Simulation summary

| Formula | Space group | Case | Theory | Remark | Result |
|---|---|---|---|---|---|
| wurtzite aluminum nitride | No. 186 | Zn–Ca complex (Zn_{Al}–Ca_{Al}), charge +1, spin 3/2, about Cs symmetry, nucleus: Zn with 4 N at 1.97 to 2.07 Å, part of the defect, 3.96 Å from the atom with the most spin | HSE06 | a state with opposed spins is lower; the ground state is unsure | zinc-67 nuclear quadrupole coupling constant (NQCC) 31.7 MHz; electric field gradient asymmetry parameter 0.24; Voronoi spin population of the atom 0.036 electrons; N_s↑ − N_s↓ in the atom's PAW sphere -0.009 electrons; spin-up minus spin-down p occupation in the atom's PAW sphere 0.012 electrons; atomic d spin population ρ_d (PAW sphere) 0.038 electrons |
| wurtzite GaN | P63mc | Zn on Ga's site next to Zn on Ga's site, charge 0, spin 1, about Cs symmetry, nucleus: Zn with 4 N at 1.99 to 2.06 Å, part of the defect, 2.06 Å from the atom with the most spin, mean of 2 alike | DD-PBE0 on HSE06 geometries | probably depends on the cell's size | zinc-67 nuclear quadrupole coupling constant (NQCC) 21.5 MHz; Voronoi spin population of the atom 0.046 electrons |